Simulation summary

Sr2MgAsP [Cmc2_1] by r2SCAN+rVV10 → elastic stiffness constant C44 26.4 GPa, elastic stiffness constant C55 39.4 GPa, elastic stiffness constant C66 36.2 GPa
ZnAlON [Pmc2_1] by r²SCAN → elastic stiffness constant C11 309 GPa, elastic stiffness constant C12 117 GPa, elastic stiffness constant C13 95.7 GPa, elastic stiffness constant C22 274 GPa, elastic stiffness constant C23 117 GPa, elastic stiffness constant C33 307 GPa
Ca3Au8Ga3 [C2/m] by r²SCAN → elastic stiffness constant C46 -3.3 GPa
C7H10O6 [P2_1] by r2SCAN+rVV10 → elastic stiffness constant C11 17.4 GPa, elastic stiffness constant C12 13.6 GPa, elastic stiffness constant C13 14.4 GPa, elastic stiffness constant C22 28.3 GPa, elastic stiffness constant C23 12.4 GPa, elastic stiffness constant C33 24.8 GPa
CaSi(BO3)2 [R-3] by r²SCAN → elastic stiffness constant C15 -28.3 GPa
Y6CuSb2 [P-62m] by r2SCAN+rVV10 → elastic stiffness constant C11 114 GPa, elastic stiffness constant C12 41.1 GPa, elastic stiffness constant C13 46.0 GPa, elastic stiffness constant C33 87.0 GPa, elastic stiffness constant C44 47.6 GPa
Sn3BiAs4 [Cmmm] by r2SCAN+rVV10 → elastic stiffness constant C11 125 GPa, elastic stiffness constant C12 29.6 GPa, elastic stiffness constant C13 67.2 GPa, elastic stiffness constant C22 164 GPa, elastic stiffness constant C23 28.6 GPa, elastic stiffness constant C33 123 GPa
InSiAs [Imm2] by r2SCAN+rVV10 → elastic stiffness constant C11 126 GPa, elastic stiffness constant C12 24.8 GPa, elastic stiffness constant C13 47.9 GPa, elastic stiffness constant C22 131 GPa, elastic stiffness constant C23 52.1 GPa, elastic stiffness constant C33 110 GPa
Ba3ScAl2O8 [C2/m] by r²SCAN → elastic stiffness constant C44 49.2 GPa, elastic stiffness constant C55 39.2 GPa, elastic stiffness constant C66 74.7 GPa, elastic stiffness constant C15 1.0 GPa, elastic stiffness constant C25 -8.2 GPa, elastic stiffness constant C35 -17.8 GPa
Sr2AgGa [Amm2] by r²SCAN → elastic stiffness constant C11 55.3 GPa, elastic stiffness constant C12 25.9 GPa, elastic stiffness constant C13 21.5 GPa, elastic stiffness constant C22 33.7 GPa, elastic stiffness constant C23 25.0 GPa, elastic stiffness constant C33 41.1 GPa
MgMoPd6 [P4/mmm] by r²SCAN → elastic stiffness constant C11 309 GPa, elastic stiffness constant C12 85.8 GPa, elastic stiffness constant C13 146 GPa, elastic stiffness constant C33 278 GPa, elastic stiffness constant C44 117 GPa, elastic stiffness constant C66 55.2 GPa
Zn(BF4)2 [C2/c] by r2SCAN+rVV10 → elastic stiffness constant C11 43.6 GPa, elastic stiffness constant C12 18.5 GPa, elastic stiffness constant C13 11.9 GPa, elastic stiffness constant C22 12.6 GPa, elastic stiffness constant C23 6.3 GPa, elastic stiffness constant C33 21.9 GPa